Simulation summary

Formula  Case  Method  Remark  Result
pristine (111) facet of Pt  ordered monolayer of the carboxylic acid C13H26O2 (R-COOH → RCOO* + ½ H2, R = dodecyl), 5 molecules/nm², 1 per cell  rev-vdW-DF2  -  no. of gauche bonds in tails 0 per cell; average number of bonds to the surface 2 per molecule; average distance from the adsorbate's O to the surface Pt atoms it is bonded to 2.12 Å
reaction MoHCp(CO)3* → MoH(CO)3* + (Cp)* on Mo(110) precovered with 1.7 (Cp) per nm²  in-plane cell area 1.75 nm²  harmonic transition-state theory on optB88-vdW//rev-vdW-DF2  the same calculation in rev-vdW-DF2 missed its lab check on clean surfaces' barriers; an adsorbed state may be short-lived; it may split as it lands; only an estimate, as no saddle converged; may be too fast, as any rise to the separated fragments isn't counted  log10 k_f(200 °C) in s⁻¹ -16.8; log10 k_f(300 °C) in s⁻¹ -11.7; log10 k_f(400 °C) in s⁻¹ -8.1
near-interface Si dangling bond with three O back-bonds at SiO2/Si-strained Si0.5Ge0.5(001)  3.6 Å into the amorphous SiO2 from interface 2, total charge 0, reaction: Si-Cl + H2O → Si-OH + HCl  r2SCAN+rVV10  one path at one site in one model; the reactants have a lower arrangement; not checked against measurements  relative energy of the initial configuration (zero: neutral passivated defect alone + gaseous H2O) -0.35 eV
amorphous In-Zn mixed oxide with a molar In-to-Zn ratio of 2:1  O atom (bonded to 1 In and 3 Zn; 2.74 Å from the defect) at an O vacancy holding one H (charge +1; as H on metal; the missing O was bonded to 1 In and 2 Zn; nearest metals Zn at 1.9 Å, In at 1.9 Å, Zn at 2.4 Å, In at 3.4 Å and In at 3.5 Å)  HSE06 on r2SCAN geometries  such values missed their lab check; a learned potential made the glass  oxygen-17 quadrupolar coupling C_Q 4.01 MHz